DFT results

ReO3 + Cl⁻ channel of DEA to gaseous ReO3Cl | PBE0-D3(BJ)//ωB97X-D3(BJ) (remark: not checked against measurements) | 0 K thermochemical limit for the reaction: 0.71 eV
amorphous ternary oxide containing indium and gallium in a mole ratio of 2 to 1, O atom (bonded to 3 In; 3.01 Å from the defect) at an O vacancy holding one H (charge -1; as H on metal; the missing O was bonded to 3 In and 1 Ga; nearest metals In at 1.7 Å, Ga at 2.2 Å, In at 2.2 Å, Ga at 2.5 Å and Ga at 3.5 Å) | r²SCAN (remark: not checked against measurements; a learned potential made the glass; metals trap two of the electrons, and in HSE06 such forms are almost never as stable as charge +1; without the cell's charged background, about 0.2 eV higher per unit of positive charge; with the core hole its sign may differ) | O 1s XPS binding energy shift (initial-state approximation) referenced to the mean of all O sites in the defect-free film: -0.49 eV | O 1s binding energy shift in the initial-state approximation, relative to the same atom without the defect: 0.11 eV
α-cristobalite SiO2(101) surface with 4.9 single silanol groups per nm², N atom (in C6H20HfLaN3O2; bonded to 2 C, Hf and La) of the adsorbed product of the step La-O-H* + Hf(NMe2)4 → La-O-Hf(NMe2)3* + HNMe2 (earlier: LaCp3 binds at O-H and loses Cp as CpH, then H2O replaces the grafted group's Cp with OH, releasing CpH (twice)), coverage 0.61 per nm² | r²SCAN ΔSCF on r²SCAN+rVV10 geometries (remark: its lab check passed, but had no case like this; the product may have lower forms) | N 1s XPS binding energy referred to the vacuum level of the surface before adsorption and calibrated to a single measured peak: 403.83 eV
an N vacancy near the interface of Si3N4 on the polar faces of Al0.25Ga0.75N, 2.3 Å into the amorphous Si3N4 from interface 2, the N face, (000-1), of Al0.25Ga0.75N against Si3N4, at a site bonded to 3 Si | HSE (remark: one site in one model; one charge is only metastable; the glass itself may hold the carrier; the defect moves or rebonds away from this site; includes a wider rearrangement of the stack; a lower state of another sort isn't counted; not converged with the cell's size; this method missed its lab check) | Et − Ev (+3/+2), Al0.25Ga0.75N: 4.55 eV | trap depth below the Al0.25Ga0.75N conduction band edge, +3/+2 transition: -0.83 eV | ε(+3/+2) − E_VBM, a-Si3N4: 3.97 eV | conduction band minimum of amorphous Si3N4 minus the (+3/+2) charge transition level: 0.47 eV
diamond-cubic Ge [Fd-3m], interstitial Ti, net spin 2 μB at charge +2 and 3 μB at charge +1 | HISS (remark: such barriers missed their lab check, and real ones can be far lower) | electron capture barrier from Marcus theory (initial charge state +2): 2.13 eV | activation barrier for capture of a hole at charge +1, Marcus model: 0.36 eV
TiN(111), with a full layer of F in the places of the next N, surface Ti atom (bonded to 6 N; 3.6 Å below the surface's top heavy atom; one of 12 alike) | r²SCAN ΔSCF on r²SCAN+rVV10 geometries (remark: its lab check passed, but had no case like this; an idealized termination; its calibration, in a metal, may not carry over) | binding energy of the Ti 2p3/2 photoemission line (zero at the Fermi level, calibrated using one measured line): 454.68 eV
a free-standing (010) film of 4 cation layers cut from polar orthorhombic (Pca21) HfO2, polar axis c, bare | r²SCAN+rVV10 (remark: not checked against measurements; it may have no barrier to the lower form; only metastable) | surface formation energy (mean of both faces): 2.31 J/m^2 | E − E(bulk monoclinic P21/c): 994.7 meV per cation | excess energy over the most stable geometry identified for the same slab: 141 meV per cation | magnitude of the vacuum-level offset between the two faces: 0.00 eV
O-covered Ir(111) (0.25 ML, fcc sites, 2×2), surface Ir atom (bonded to 9 Ir, and to Cl of the adsorbate; 1.2 Å below the adsorbate-free surface's top heavy atom) beside intact adsorbed AlMe2Cl, coverage 0.98 per nm² | r²SCAN+rVV10 (remark: at best metastable, as a reacted form is lower) | shortest Ir–Ir bond length: 2.72 angstrom | d_max(Ir–Ir): 2.74 angstrom | interatomic distance of the Ir-Cl bond (substrate to adsorbate): 2.42 angstrom
ligand exchange [WO2(OH)2(H2O)2] + C2H6O2 → [WO2(C2H5O2)(OH)(H2O)] + 2 H2O in water, ligand, in any protonation state: ethylene glycol | r²SCAN-D4/SMD//B3LYP-D4 with no outer waters (remark: not checked against measurements, and ωB97M-V/SMD's mean absolute error on binding constants is 8.1 log units) | common logarithm of the reaction equilibrium constant at 25 °C: 3.0
C [Fd-3m], substitutional copper atom, charge +1, spin 1, about C3v symmetry, nucleus: Cu with 7 C at 1.79 to 2.48 Å, part of the defect and with the most spin | PBEsol on HSE06 geometries | net unpaired spin inside the atomic Voronoi polyhedron: 0.406 electrons
clean W(110) surface, dimethylbis(methylcyclopentadienyl)hafnium adsorbed on a full inhibitor layer of aniline (bound by aniline → C6H6N* + ½ H2; 2.0 per nm²), less one molecule per cell,, 1.48 nm² cell | transition-state theory on r²SCAN+rVV10 (remark: not checked against measurements; with estimated vibrations) | kB T² d ln k_des/dT for molecular desorption at 250 °C: 1.69 eV | log10 of the frequency factor for molecular desorption in s⁻¹ at 250 °C: 20.1 | 150 °C rate constant for desorption as the intact molecule, as log10(k/s⁻¹): 0.1 | 250 °C rate constant for desorption as the intact molecule, as log10(k/s⁻¹): 3.9 | 350 °C rate constant for desorption as the intact molecule, as log10(k/s⁻¹): 6.5
bulk solid La2O3 [P-3m1], etch reaction 1/2 La2O3(s) + 3 HCl(g) + PEt3(g) → LaCl3(PEt3)(g) + 1.5 H2O(g) | ωB97M-V//r²SCAN+rVV10 (remark: only r2SCAN+rVV10 has a lab check's verdict) | overall reaction energy per removed atom: -0.69 eV
the gas-phase dissociative electron attachment e⁻ + Al(C5Me5)Me2 → AlMe2 + C5Me5⁻ | r²SCAN-D4//ωB97X-D3(BJ) (remark: not checked against measurements) | 0 K thermochemical limit for the reaction: 1.87 eV
dissociative ionization of gaseous WOCl4(OH2) by electron impact to give WOCl4 + H2O⁺ + 2 e⁻ | r²SCAN-D4//ωB97X-D3(BJ) (remark: not checked against measurements) | 0 K thermochemical limit for the reaction: 12.96 eV
non-crystalline In–Ga–Zn oxide with [In]:[Ga]:[Zn] = 1:3:6, O vacancy (charge +1; the missing O was bonded to 1 In, 1 Ga and 2 Zn; nearest metals Ga at 1.8 Å, In at 2.0 Å, Zn at 2.1 Å, Zn at 2.1 Å and Zn at 3.5 Å) | LAK on r²SCAN geometries (remark: not checked against measurements; a learned potential made the glass; this form is never the stable one in HSE06) | overall ESR hyperfine broadening from In, Ga and H nuclei (standard deviation σ): 78.8 mT | standard deviation σ of the entire In, Ga and H hyperfine pattern in ESR after removing the nucleus with the largest contribution: 22.0 mT | spin delocalization (participation ratio, fraction of the ~150-atom cell): 0.046
the gas-phase dissociation PO2Br → POBr + O | ωB97M-V//ωB97X-D3(BJ) (remark: not checked against measurements) | BDE at 0 K: 4.82 eV
gas-phase dissociative ionization e⁻ + MoCl(PMe3) → MoCl + PMe3⁺ + 2 e⁻ | B2GP-PLYP-D3(BJ)//ωB97X-D3(BJ) (remark: not checked against measurements) | 0 K thermochemical limit for the reaction: 9.47 eV
Ar–Sc pair (neutral atoms, isolated), lowest electronic state found, relative to the separate atoms | scalar-relativistic MP2 (remark: not checked against measurements) | E_int at R = 3 Å: 0.203 eV | E_int at R = 3.25 Å: 0.113 eV | E_int at R = 3.5 Å: 0.055 eV
gaseous TeCl(OiPr), name: chloro(isopropoxo)tellurium | r²SCAN-D4//ωB97X-D3(BJ) (remark: not checked against measurements; the ion is at best metastable) | adiabatic ionisation energy: 7.93 eV
the reaction Ru(acac)3* → Ru(acac)2* + acac* on Al-terminated RuAl(100), acac: acetylacetonate | RPBE//rev-vdW-DF2 (remark: this method puts whole depositions too far uphill) | ΔE of reaction with adsorbates at infinite separation: -3.95 eV
gas-phase dissociative ionization e⁻ + SiH3(iBu) → SiH3 + iBu⁺ (rearranged) + 2 e⁻ | B2GP-PLYP-D3(BJ)//ωB97X-D3(BJ) (remark: not checked against measurements) | 0 K thermochemical limit for the reaction: 10.01 eV
reaction of [TeOF(OH)4]⁻ with HF in water to give [TeOF2(OH)3]⁻ and H2O | PBE0-D3(BJ)/SMD//B3LYP-D4 with no outer waters (remark: not checked against measurements, and ωB97M-V/SMD's mean absolute error on binding constants is 8.1 log units) | common logarithm of the reaction equilibrium constant at 25 °C: 4.7
non-crystalline In–Ga–Zn oxide with [In]:[Ga]:[Zn] = 1:3:2, Ga atom (bonded to 4 O; 3.84 Å from the defect) at interstitial H (charge -1; as a hydroxyl; nearest metals Ga at 2.3 Å, Zn at 2.6 Å, Ga at 2.7 Å, Zn at 2.9 Å and Zn at 3.3 Å) | r²SCAN (remark: such values missed their lab check; a learned potential made the glass; metals trap two of the electrons, and in HSE06 such forms are almost never as stable as charge +1) | nuclear quadrupole coupling constant C_Q of ⁷¹Ga: 9.8 MHz | quadrupolar asymmetry parameter ηQ: 0.62
gas-phase DI channel e⁻ + SiFBrI → 2e⁻ + SiBrI⁺ + F | ωB97M-V//ωB97X-D3(BJ) (remark: not checked against measurements) | 0 K thermochemical limit for the reaction: 13.55 eV
single Au atom on freestanding 1T-TiS2 monolayer with one S vacancy in the top S layer | rev-vdW-DF2 on r²SCAN+rVV10 geometries (remark: the same calculation in r2SCAN+rVV10 missed its lab check) | binding strength at the deepest site, measured from the isolated atom (positive if bound): 3.19 eV | saddle-point energy for passing through, measured from the free-atom limit: -0.62 eV | energy change from an adatom on the pristine sheet to the most stable site: -1.51 eV | energy difference between the penetration transition state and an adatom on the pristine sheet, positive if the transition state is higher: 1.06 eV
monoclinic ZrO2 [P21/c], Si on Zr's site, charge 0, C1 symmetry, atom: the defect's Si, with 4 O as neighbours | r²SCAN (remark: the structure may be metastable in r2SCAN) | largest wavenumber from the one-atom partial Hessian (rest of the lattice frozen): 634 cm⁻¹ | middle principal Einstein frequency of the atom with the rest of the lattice held fixed: 620 cm⁻¹ | lowest vibrational wavenumber from the single-atom partial Hessian (all other atoms frozen): 514 cm⁻¹
clean Ru(0001) surface, band of the C-N stretch of NH bonded to C and Ru (mixed with the bend of CH bonded to two C and Ru; one mode per cell) at the reacting site after the step aniline → NHPh* + H* (aniline dissociates at a bond to H), 1.0 nm² cell | GGA-PBEsol (remark: not checked against measurements; the product may have lower forms) | out-of-plane IR intensity per cell: 0.4 km/mol
Si(NH2)(OH)2-NHSiH3 + H3PO4 reaction in water (Si–N bond breaking, silicon nitride cluster model), 3 further explicit waters, etchant at 1 mol/L, associative path | ωB97M-V/SMD//B3LYP-D4 (remark: this method missed its lab check; probably overstates the barrier, as another protonated group would leave first; ωB97M-V's Si-N barriers are far below those from measured etch rates) | electronic part (gas phase) of the Gibbs activation barrier at 25 °C: 72.2 kJ mol⁻¹ | continuum solvation term of the activation Gibbs energy ΔG‡ at 25 °C: -41.6 kJ mol⁻¹ | ZPE correction to the activation free energy at 25 °C: -2.7 kJ mol⁻¹ | thermal enthalpy component of the free energy barrier at 25 °C: -5.6 kJ mol⁻¹ | −TΔ‡S (25 °C): 11.9 kJ mol⁻¹
aqueous-phase Si–N bond cleavage by H2O in the silicon nitride model cluster Si(NH2)(OH)2-NH2, 3 further explicit waters, in pure water, associative path | ωB97M-V/C-PCM//B3LYP-D4 (remark: this method missed its lab check) | ΔG_TS4 relative to the sum of the isolated reactants (Si-N scission, T = 25 °C): 1.0 kJ mol⁻¹ | Gibbs free energy change from the separated reactants to the product complex at 25 °C: -38.9 kJ mol⁻¹
amorphous ternary oxide containing indium and zinc in a mole ratio of 1 to 3, O atom (bonded to 1 In and 3 Zn; 2.22 Å from the defect) at interstitial H (charge +1; as a hydroxyl; nearest metals Zn at 2.3 Å, Zn at 2.4 Å, Zn at 2.5 Å, Zn at 2.6 Å and Zn at 2.7 Å) | r²SCAN (remark: such values missed their lab check; a learned potential made the glass; the sign means little, as η is near 1) | C_Q (e²qQ/h) of ¹⁷O: -3.51 MHz | quadrupolar asymmetry parameter ηQ: 0.97
the gas-phase dissociative electron attachment e⁻ + BMe2Br → BMeBr + CH3⁻ | ωB97M-V//ωB97X-D3(BJ) (remark: not checked against measurements) | 0 K thermochemical limit for the reaction: 4.50 eV
amorphous ternary oxide containing indium and zinc in a mole ratio of 1 to 1, O atom (neighbours Zn at 1.97 Å (which has 4 O), Zn at 2.04 Å (4 O), In at 2.09 Å (5 O), In at 2.18 Å (6 O); 2.69 Å from the defect) at an O vacancy holding one H (charge +1; as H on metal; the missing O was bonded to 2 In and 1 Zn; nearest metals In at 2.0 Å, Zn at 2.1 Å, In at 2.2 Å, In at 3.1 Å and Zn at 3.7 Å) | LAK on r²SCAN geometries (remark: such values missed their lab check; a learned potential made the glass) | C_Q (e²qQ/h) of ¹⁷O: 3.57 MHz | quadrupolar asymmetry parameter ηQ: 0.20